First-principles data

Crystal; Space group; Theory; Density [g/cc]; Decomposition energy (negative if stable) [meV per atom]; Cohesive energy [eV per atom]; Density of states at the Fermi level [per eV per atom]
gadolinium monoantimonide; Fm-3m, #225; r2SCAN meta-GGA; 7.53; -230; 4.63; 0.11